rev-vdW-DF2 run on BiSc3Se4TeS in Cm finished: formation energy referenced to the C2/m phases of Bi4Se4TeS and Sc4Se4TeS = 11.83 meV atom⁻¹